According to SevenNet-l3i5 (machine-learned potential), Ni7Ta2 in C2/m, No. 12 has a formation energy of -0.3 eV/atom.